When CN adsorbed on CN-covered Ru(0001) (initial coverage 3.9 per nm²) (periodic surface cell of 1.02 square nanometres) is calculated with rev-vdW-DF2, the shortest interfacial C–Ru bond, adsorbate C to surface Ru is 2.00 angstrom, the shortest interfacial N–Ru bond, adsorbate N to surface Ru is 2.31 angstrom and the r(C–N) within the adsorbate is 1.20 angstrom.